crystal  symmetry  case  functional  result
AuAsF4  Cmmm  -  optB88-vdW  mean atomic volume 16.7 Å^3/atom
Ni3Au3Sn2  Pm  under biaxial strain of +0.5% in the (001) plane  PBE  strain energy 0.351 meV per atom; avg. in-plane stress (+ = tension) 0.470 GPa
MgZn2O3  P-3m1  under biaxial strain of +3% in the (0001) plane  PBEsol  unit-cell edge length a 3.102 Å; lattice parameter c 7.188 Å; volumetric mass density 5.629 g/cm³; mean NN distance 2.148 Å; shortest center-to-vertex distance in the Zn coordination polyhedron 2.159 Å; longest Zn bond length in the first coordination shell 2.168 Å
BaTi2SnS6  P4/mmm  P = 0.5 GPa  PBE  relative change in volume ΔV/V0 -0.656 %
Al2GaP2As  P3m1  uniaxially strained by +1% along [11-20]  PBE  unit-cell edge length a 3.948 Å; lattice parameter c 9.651 Å; volumetric mass density 3.300 g/cm³; mean NN distance 2.402 Å; shortest center-to-vertex distance in the P coordination polyhedron 2.389 Å; longest P bond length in the first coordination shell 2.412 Å
ZrSiGe2S8  Immm  -  PBE  ΔHf -0.37 eV/atom
W2Ag  Fmmm  uniaxially strained by -1.5% along [100]  EAM (force field)  mean atomic volume 16.8 Å^3/atom
ZrPtSi2  Pmn21  under biaxial strain of -3% in the (001) plane  PBEsol  density of states within about 0.2 eV of the Fermi energy 0.323 states/eV per atom; strain energy 26.06 meV per atom; avg. in-plane stress (+ = tension) -8.620 GPa